When the (001) surface of ScRe2O6 (P21/c) is calculated with r2SCAN+rVV10, the surface energy σ is 2.04 J m⁻².
When Sc₂OsSn (Fm3̄m, cubic) is calculated with r2SCAN+rVV10, the formation enthalpy is -0.48 eV/atom.
When Sb2AsS2 (C2/m) is calculated with G0W0 from r2SCAN (with r2SCAN's spin-orbit coupling added), the computed lowest direct energy gap at the G0W0 level including spin–orbit interaction is 0.81 eV and the computed difference between the direct and fundamental band gaps (G0W0+SOC) is 0.19 eV.
We ran r2SCAN+rVV10 on HfRh₃C (Pm3̄m, cubic) and found that its average volume per atom is 13.6 Å3/atom.